We ran r²SCAN on Ru substituting for Ba (Ru_Ba) in tetragonal BaO3Ti (remark: the perfect host is probably unstable at 0 K; this charge state isn't settled) and found that its d_min(Ru–O), q = +6 is 1.62 Å and its off-centre displacement of the Ru atom at charge +6 is 1.07 Å.